Simulation summary

tetragonal Pt<sub>6</sub>Si [P4/mmm, no. 123]
functional: DFT-r2SCAN
theoretical VBM–CBM gap: 0.0 eV

cubic NaTl<sub>2</sub>BiF<sub>6</sub> [Fm-3m, no. 225]
functional: DFT-HSE06
remark: without LO-TO splitting
highest phonon wavenumber at q = 0 (without LO–TO splitting): 467 cm-1

trigonal Ca<sub>2</sub>Hg<sub>2</sub>Po [P-3m1, no. 164]
functional: DFT-r2SCAN
volume per atom: 30 Å³ per atom

rhombohedral AgBiSe2 [R-3m]
functional: DFT-HSE06
theoretical E<sub>g</sub> (direct): 1.40 eV

monoclinic ordered Hg<sub>0.5</sub>Zn<sub>0.5</sub>F<sub>2</sub> [P2/c, no. 13]
functional: r2SCAN, with polar phonons by Feynman's polaron
Fröhlich polaron mass for electrons: 0.916 m_0

CdInAlTe4 [I-4]
functional: r2SCAN+rVV10
volume per atom: 34 Å³ per atom

cubic TlSbO<sub>3</sub> [Fd-3m, no. 227]
functional: DFT-r2SCAN
m*<sub>DOS</sub>,e: 0.26 m_0
smallest principal value of the conduction-band effective mass tensor: 0.27 m_0
effective electron mass m<sub>n</sub>* in the direction of largest mass: 0.27 m_0
CB to CB+1 separation ΔE at the CBM k-point: 0.75 eV
hole DOS mass: 11.72 m_0
smallest principal effective mass of holes: 2.46 m_0

orthorhombic Ca<sub>2</sub>Pt<sub>3</sub>Si<sub>5</sub> [Ibam, no. 72]
functional: DFT-r2SCAN
calculated density: 7.78 g cm⁻³
decomposition energy ΔE<sub>d</sub> (compound minus competing phases): -31 meV/atom
E<sub>coh</sub>: 5.34 eV atom⁻¹
DOS(E<sub>F</sub>): 0.27 per eV per atom

tetragonal KNaAl<sub>2</sub>Se<sub>4</sub> [P4/mcc, no. 124]
functional: r2SCAN+rVV10
theoretical E<sub>g</sub> (direct): 3.37 eV

CsRbPb2F6 [Pmc21]
functional: DFT-HSE06
theoretical E<sub>g</sub> (direct): 4.83 eV

monoclinic LiN<sub>3</sub> [C2/m, no. 12]
functional: DFT-HSE06
theoretical E<sub>g</sub> (direct): 5.52 eV

ilmenite NaSbO<sub>3</sub>
functional: DFT-r2SCAN
static ε<sub>r</sub>: 7

orthorhombic Cs<sub>2</sub>Cu<sub>2</sub>TiTe<sub>4</sub> [C222, no. 21]
functional: r2SCAN+rVV10
calculated density: 5.50 g cm⁻³
decomposition energy ΔE<sub>d</sub> (compound minus competing phases): -59 meV/atom
E<sub>coh</sub>: 3.62 eV atom⁻¹

trigonal Ga<sub>3</sub>AsTe<sub>2</sub>Br<sub>2</sub> [P3m1, no. 156]
functional: r2SCAN+rVV10
volume per atom: 29 Å³ per atom

alpha-NaFeO2-type SrHfN<sub>2</sub>
functional: DFT-HSE06
theoretical E<sub>g</sub> (direct): 1.86 eV

tetragonal Ba(N<sub>3</sub>)<sub>2</sub> [I4/mmm, no. 139]
functional: DFT-HSE06
electronic dielectric constant: 2.60
min ω<sub>opt</sub>(Γ): 100 cm-1
highest zone-centre phonon wavenumber with the longitudinal-optical (LO) correction: 2316 cm-1

tetragonal K<sub>2</sub>Pd<sub>2</sub>In [P4/nmm, no. 129], wavelength: 633, thickness: 10
functional: DFT-r2SCAN
plasma energy (minimum over polarisation directions): 1.62 eV
intermediate-to-maximum principal plasma frequency ratio: 1
width of the transparency window above the lowest plasmon: 0.00 eV
power reflection coefficient at 633 nm: 61 %
−Re(ε)/Im(ε) at a wavelength of 633 nm: 1.25
lightness in CIE L*a*b* colour space: 76

AsCl5 [Pmmn]
functional: r2SCAN with independent particles and HSE06's gap
independent-particle electronic dielectric constant: 3.17
difference in optical absorption threshold between polarizations: 0.43 eV
maximum theoretical power conversion efficiency (PCE) of a solar absorber layer 500 nm thick: 3.2 %
linear absorption coefficient at a wavelength of 589 nm: 0.00 per μm

tetragonal SnN<sub>2</sub>H<sub>2</sub> [I-42d, no. 122]
functional: DFT-HSE06
theoretical VBM–CBM gap: 3.0 eV

monoclinic NaCaBiSe<sub>3</sub> [Cc, no. 9]
functional: r2SCAN+rVV10
calculated density: 5.37 g cm⁻³
decomposition energy ΔE<sub>d</sub> (compound minus competing phases): 22 meV/atom
E<sub>coh</sub>: 3.66 eV atom⁻¹

tetragonal CsNa<sub>2</sub>MgP [P4/nmm, no. 129]
functional: r2SCAN+rVV10
formation energy per atom: -0.4 eV atom⁻¹

MgBe2AlN3 [P63mc]
functional: DFT-r2SCAN
static ε<sub>r</sub>: 11

orthorhombic AgScOBr [Pmmn, no. 59]
functional: r2SCAN+rVV10, from the optical spectrum
intraband plasma frequency: 3.40 eV

β-FeP<sub>4</sub> [C2/c, no. 15]
functional: DFT-r2SCAN
theoretical VBM–CBM gap: 1.0 eV
lab value: FeP4 (monoclinic, P21/c): band gap 0.32 eV (300 K, thermal gap, twice the resistivity activation energy, resistivity vs temperature)

trigonal PbTi<sub>4</sub>Cl<sub>4</sub> [P-3m1, no. 164]
functional: r2SCAN, from the optical spectrum
intraband plasma frequency: 3.40 eV

orthorhombic SiF<sub>2</sub> [Pnma, no. 62]
functional: r2SCAN+rVV10
magnetization M: 0.0 μB per atom

cubic Ag<sub>3</sub>CuBr<sub>4</sub> [Pm-3m, no. 221]
functional: r2SCAN+rVV10, averaged at 300 K
average hole effective mass: 1.18 m_0

rhombohedral CrP<sub>2</sub>H [R-3m, no. 166]
functional: r2SCAN+rVV10
formation energy per atom: -0.2 eV atom⁻¹

monoclinic CdSbS<sub>2</sub>Br [C2/m, no. 12], start: r²SCAN
functional: GW (G0W0@r2SCAN)
theoretical VBM–CBM gap: 2.5 eV

Pd2AgH2 [P3m1]
functional: DFT-r2SCAN
calculated density: 9.76 g cm⁻³
decomposition energy ΔE<sub>d</sub> (compound minus competing phases): 12 meV/atom
E<sub>coh</sub>: 3.23 eV atom⁻¹
DOS(E<sub>F</sub>): 0.25 per eV per atom

rhombohedral CsK<sub>2</sub>Ag<sub>3</sub>As<sub>2</sub> [R-3m, no. 166], temperature: 600, bands: hse06, doping: 20
functional: r2SCAN's bands fitted to HSE06's (with spin-orbit coupling)
signed HSE06+SOC energy gap of the underlying bands (negative = overlap): 1.47 eV

rhombohedral NaICl<sub>2</sub> [R-3m, no. 166]
functional: r2SCAN+rVV10
calculated density: 2.98 g cm⁻³
E<sub>coh</sub>: 2.46 eV atom⁻¹